Simulation summary

near-interface arsenic vacancy in the Al2O3/Ga-terminated GaAs(001) stack, IF 1, upper cation-terminated (001) GaAs face against Al2O3, depth 1.7 Å in GaAs, NN: 4 Ga by HSE06 (remark: one site in one model; the defect moves or rebonds away from this site) -> net spin moment (charge state +3) 0.00 μB, shortest distance across the vacancy, Ga-Ga (charge state +3) 2.41 Å
subsurface interstitial F under the Al-terminated Al3Ti(110) surface, the most weakly bound atom of an adsorbed layer of 5.7 F atoms/nm² (4 per cell), with the others left on the surface, most stable site up to 2.15 Å deep by rev-vdW-DF2 (remark: this method missed its lab check on pure metals) -> energy relative to F on the surface 1.69 eV
bare (100) face of Al, recoil ejection of Al from the surface, outward normal kick of 12.36 eV, Al site with 12 Al-Al bonds to the surface, 2.03 Å down from the uppermost atom, 1.27 nm² surface cell at 0 K, one trajectory by r2SCAN molecular dynamics -> rise of the Al (at 5.79 fs) 0.54 Å, rise of the Al (at 11.97 fs) 1.07 Å, rise of the Al (at 17.89 fs) 1.52 Å, rise of the Al (at 26.33 fs) 2.05 Å, rise of the Al (at 35.3 fs) 2.59 Å, rise of the Al (at 42.75 fs) 3.04 Å
TiN(111) with a full NH adlayer extending the nitrogen sublattice, C atom (in C8H24N4Ta; bonded to 3 H and N; one of 8 alike) of the adsorbed product of the step N-H* + Ta(NMe2)5 → N-Ta(NMe2)4* + HNMe2, adsorption density 1.08 nm⁻² by r2SCAN ΔSCF on r2SCAN+rVV10 geometries (remark: not checked against measurements; an idealized termination; the product may have lower forms; the hole is probably overscreened in this small cell) -> core-level C 1s binding-energy shift (relative to C bonded to 3 H and N in gaseous Ta(NMe2)5, after adding the adsorbate-free surface's work function) -1.97 eV, final-state (screening) part of the C 1s shift (relative to C bonded to 3 H and N in gaseous Ta(NMe2)5, after adding the adsorbate-free surface's work function) -1.36 eV